First-principles data

r²SCAN run on Fe₂CoPt (P4/mmm, tetragonal), (102)-oriented surface finished: work function = 4.84 eV
r²SCAN run on ScTiB4 (P6/mmm), (0001) surface finished: work function = 3.25 eV
r²SCAN run on Si₇As₅ (P2/m, monoclinic), (001)-oriented surface finished: work function = 5.05 eV
r²SCAN run on LuHfAu4 (P4/mmm), (110) surface finished: work function = 4.31 eV
r²SCAN run on YTaB₄ (P6/mmm, hexagonal), (11-24)-oriented surface finished: work function = 3.53 eV
r²SCAN run on Co₅Pt₂ (C2/m, monoclinic), (001)-oriented surface finished: work function = 4.55 eV
r²SCAN run on Y₂NiZn (Fm-3m, cubic), (110)-oriented surface, no spin finished: work function = 3.33 eV
r²SCAN run on BaHg₅ (P6/mmm, hexagonal), (11-20)-oriented surface finished: work function = 3.46 eV
r²SCAN run on NH4WO3 (P-4m2), (112) surface finished: work function = 3.59 eV
r²SCAN run on ZrTaB4 (Immm), (112) surface finished: work function = 4.27 eV
r²SCAN run on BaCu₄Al₄ (I4/mmm, tetragonal), (101)-oriented surface finished: work function = 4.17 eV
r²SCAN run on TiBeSi (P6₃/mmc, hexagonal), (10-11)-oriented surface finished: work function = 3.89 eV
r²SCAN run on LiHf₃N₄ (I4/mmm, tetragonal), (100)-oriented surface finished: work function = 2.69 eV
r2SCAN+rVV10 run on Pd₃Se₄ (C2/m, monoclinic), (101)-oriented surface finished: work function = 5.37 eV
r²SCAN run on LiAl₃ (R-3m, rhombohedral), (10-14)-oriented surface finished: work function = 3.89 eV
r²SCAN run on Rh₃Bi₂ (R-3m, rhombohedral), (01-18)-oriented surface finished: work function = 4.28 eV
r2SCAN+rVV10 run on SrAl₂Ge₂ (P-3m1, trigonal), (01-12)-oriented surface finished: work function = 2.87 eV
r²SCAN run on Fe₃Zn (Fm-3m, cubic), (110)-oriented surface finished: work function = 4.78 eV
r²SCAN run on VPd₃ (P6₃/mmc, hexagonal), (20-21)-oriented surface finished: work function = 4.63 eV
r²SCAN run on Ru₂Si (Fm-3m, cubic), (100)-oriented surface finished: work function = 4.70 eV
r²SCAN run on Re2Al (I4/mmm), (103) surface finished: work function = 5.12 eV
r²SCAN run on ThSi2 (I41/amd), (103) surface finished: work function = 3.95 eV
r²SCAN run on MoZnGa₃ (R-3m, rhombohedral), (11-20)-oriented surface finished: work function = 4.07 eV
r²SCAN run on Ti₄N₃ (P2/c, monoclinic), (121)-oriented surface finished: work function = 3.06 eV